Calculated properties

compound, symmetry, case, method, remark, result
Ag1 Au1 Te1 Y2, No. 187, external pressure of 1.5 GPa, HISS, -, mean density of states in a window of roughly ±0.2 eV centred on EF 0.740 states/eV per atom
Co1 Mo2 Ta3, No. 123, -, r2SCAN, -, mean density of states in a window of roughly ±0.2 eV centred on EF 0.771 states/eV per atom
Al2 Ni1, No. 65, -, MN15-L, -, mean density of states in a window of roughly ±0.2 eV centred on EF 0.365 states/eV per atom
C1 Sc1 Sn1 Zr1, No. 187, -, PBEsol, -, mean density of states in a window of roughly ±0.2 eV centred on EF 0.326 states/eV per atom; shear modulus (VRH average) 80.36 GPa; modulus of elasticity (Hill average) 196.7 GPa; elastic tensor component C11 236.8 GPa; elastic tensor component C12 65.42 GPa; elastic tensor component C13 61.06 GPa
ZrGe (zirconium monogermanide), No. 225, -, rSCAN, -, mean density of states in a window of roughly ±0.2 eV centred on EF 0.221 states/eV per atom; average Fermi velocity 5.016 10⁵ m/s
Ga1 Ti3, No. 223, -, MS-B86bl, -, mean density of states in a window of roughly ±0.2 eV centred on EF 1.222 states/eV per atom
Si2 Ti2 V1, No. 127, -, HISS, -, mean density of states in a window of roughly ±0.2 eV centred on EF 0.309 states/eV per atom
ZrMo2CN2, I4mm, on the lattice of ZrNb2CN2, PBEsol, -, mean density of states in a window of roughly ±0.2 eV centred on EF 0.476 states/eV per atom; direction-averaged ωp 5.667 eV; Drude plasma frequency for light polarized in the basal plane 6.819 eV; intraband plasma frequency ωp (E ∥ c) 1.830 eV; direction-averaged resistivity scaling figure of merit (ρ0λ) 8.887 10⁻¹⁶ Ω m²; ρλ perpendicular to the c-axis 6.210 10⁻¹⁶ Ω m²
In1 Mg1 Pd1 Sn1, No. 156, -, PBEsol, -, mean density of states in a window of roughly ±0.2 eV centred on EF 0.357 states/eV per atom; average Fermi velocity 8.418 10⁵ m/s; shear modulus (VRH average) 25.90 GPa; modulus of elasticity (Hill average) 68.53 GPa; elastic tensor component C11 87.41 GPa; elastic tensor component C12 50.46 GPa
Cu2SnSb, R3m, -, vdW-DF-cx, -, mean density of states in a window of roughly ±0.2 eV centred on EF 0.413 states/eV per atom; average Fermi velocity 9.302 10⁵ m/s
Mo1 N3 Ta2, No. 155, +2% uniaxial strain parallel to [0001], WC, -, mean density of states in a window of roughly ±0.2 eV centred on EF 0.402 states/eV per atom
ordered Ta0.5Nb1.5Se, No. 99, -3% equibiaxial strain in (001), vdW-DF3-opt2, -, mean density of states in a window of roughly ±0.2 eV centred on EF 0.776 states/eV per atom; energy relative to the unstrained structure 34.91 meV atom⁻¹; average in-plane stress (tensile positive) -9.250 GPa
Co1 Si6 Sr1, No. 123, at the lattice parameters of SrCoAl6, LDA, "doubtful: a control may not isolate what it is meant to, or may not be quite as described", mean density of states in a window of roughly ±0.2 eV centred on EF 0.344 states/eV per atom
LaMoGeN, P4/nmm, -, HSE06, -, mean density of states in a window of roughly ±0.2 eV centred on EF 0.147 states/eV per atom
ordered MnIn0.5Al0.5, No. 123, -, AM05, -, mean density of states in a window of roughly ±0.2 eV centred on EF 0.444 states/eV per atom; average Fermi velocity 4.030 10⁵ m/s; spin polarization near EF -25.06 %; maximum atom-resolved spin moment 2.402 μ_B
WFe4, I4/mmm, -, SCAN, -, mean density of states in a window of roughly ±0.2 eV centred on EF 0.564 states/eV per atom; spin polarization near EF 21.61 %; maximum atom-resolved spin moment 2.689 μ_B
La1 Pd2 Sb2 Sr1, No. 164, -, r2SCAN, -, mean density of states in a window of roughly ±0.2 eV centred on EF 0.282 states/eV per atom; shear modulus (VRH average) 26.61 GPa; modulus of elasticity (Hill average) 70.86 GPa; elastic tensor component C11 132.7 GPa; elastic tensor component C12 93.46 GPa; elastic tensor component C13 34.10 GPa
hexagonal molybdenum phosphide, -, +1.5% [0001]/[11-20] shear strain, WC, -, mean density of states in a window of roughly ±0.2 eV centred on EF 0.407 states/eV per atom; average Fermi velocity 6.019 10⁵ m/s
Cu1 Ga2 Zr1, No. 129, -, r2SCAN+rVV10, -, mean density of states in a window of roughly ±0.2 eV centred on EF 0.317 states/eV per atom
Au2ZrAl, P4/mmm, -, MS1, doubtful, mean density of states in a window of roughly ±0.2 eV centred on EF 0.615 states/eV per atom; average Fermi velocity 5.792 10⁵ m/s
Ga1 Nb1 Y1, No. 129, -, OFR2, -, mean density of states in a window of roughly ±0.2 eV centred on EF 0.610 states/eV per atom
Cl1 N2 Sr2, No. 15, -2% equibiaxial strain in (001), r2SCAN, -, mean density of states in a window of roughly ±0.2 eV centred on EF 0.429 states/eV per atom; energy relative to the unstrained structure 4.799 meV atom⁻¹; average in-plane stress (tensile positive) -2.052 GPa
Ge1 Nb1 Ta1, No. 69, -, mBEEF, -, mean density of states in a window of roughly ±0.2 eV centred on EF 0.581 states/eV per atom
Pt2 Sc1 Zn1, No. 139, -, PBEsol, -, mean density of states in a window of roughly ±0.2 eV centred on EF 0.286 states/eV per atom; average Fermi velocity 7.484 10⁵ m/s; shear modulus (VRH average) 70.63 GPa; modulus of elasticity (Hill average) 187.2 GPa; elastic tensor component C11 231.8 GPa; elastic tensor component C12 153.8 GPa